{"compound": "reaction Ru(CH2CHCH2)2(cod)* → Ru(CH2CHCH2)(cod)* + CH2CHCH2* on Ru(0001) precovered with 1.9 CH2CHCH2 per nm²", "system": "1.59 nm² cell, cod: 1,5-cyclooctadiene", "method": "optB88-vdW//rev-vdW-DF2", "remark": "the same calculation in rev-vdW-DF2 missed its lab check on clean surfaces' barriers; the path may rise further; a lower path may have been missed; only an estimate, as no saddle converged", "barrier height from the adsorbed reactant to the transition state [eV]": 0.54}
{"compound": "conversion of adsorbed CH3CH(CH3)OH to adsorbed CH3CH(CH3)O plus adsorbed hydrogen on Ir(111) covered beforehand by 1.9 hfac per nm²", "system": "1.61 nm² cell, hfac: hexafluoroacetylacetonate", "method": "RPBE//rev-vdW-DF2", "remark": "the reactant is unbound in this method, so this means little", "barrier height from the adsorbed reactant to the transition state [eV]": 0.58}
{"compound": "reaction RhCp(CO)2* → Rh(cyclo[CCHCHCHCH])(CO)2* + H* on Rh(211) precovered with 7.3 CO per nm²", "system": "supercell area of 1.78 nm²", "method": "optB88-vdW//rev-vdW-DF2", "remark": "the same calculation in rev-vdW-DF2 missed its lab check on clean surfaces' barriers; the barrier may be too high, as the path starts above the reactants' lowest state", "barrier height from the adsorbed reactant to the transition state [eV]": 1.10, "transition-state energy referenced to the vapour-phase reactant [eV]": -2.31}
{"compound": "reaction AlCpI2* → AlI2* + (Cp)* on Al/Cu-terminated θ-CuAl2(101)", "method": "r2SCAN+rVV10//rev-vdW-DF2", "remark": "the same calculation in rev-vdW-DF2 missed its lab check", "barrier height from the adsorbed reactant to the transition state [eV]": 0.59, "transition-state energy referenced to the vapour-phase reactant [eV]": -1.51}
{"compound": "reaction AlH3(N(CH3)3)* → AlH3* + N(CH3)3* on Mo(110) precovered with 2.3 (Cp) per nm²", "system": "supercell area of 1.75 nm²", "method": "optB88-vdW//rev-vdW-DF2", "remark": "the same calculation in rev-vdW-DF2 missed its lab check on clean surfaces' barriers; it may split as it lands", "barrier height from the adsorbed reactant to the transition state [eV]": 0.90}
{"compound": "reaction Al(CH3CH(CH2)CH3)2(dmap)* → Al(CH3CH(CH2)CH3)2* + dmap* on Al/Cu-terminated η2-CuAl(001) (axes b < c < a)", "system": "dmap: 1-dimethylamino-2-propoxide", "method": "r2SCAN+rVV10//rev-vdW-DF2", "remark": "the same calculation in rev-vdW-DF2 missed its lab check; the barrier may be far too high, as the path may not begin at the reactant's lowest pose", "barrier height from the adsorbed reactant to the transition state [eV]": 1.74, "transition-state energy referenced to the vapour-phase reactant [eV]": -0.78}
{"compound": "CH2CHNCCH2(ads) → CH2CNCCH2(ads) + H(ads) on CoSi2(110) with mixed Co/Si termination", "method": "rev-vdW-DF2", "remark": "this method missed its lab check; the surface itself rearranges", "barrier height from the adsorbed reactant to the transition state [eV]": 0.81}